rhombohedral LN (R3c, no. 161), point defect In_Nb; r2SCAN; Bader charge on In for defect charge state q = +4 2.00 e; Bader charge on In for defect charge state q = +3 1.98 e; Bader charge on In for defect charge state q = +2 2.01 e; Bader charge on In for defect charge state q = -2 2.02 e